First-principles data

1. cubic Sc2O3 [Ia-3], N_O center, charge state +2, C1 symmetry: PBEsol at r²SCAN's lattice N-O bond distance at the defect site 1.368 Å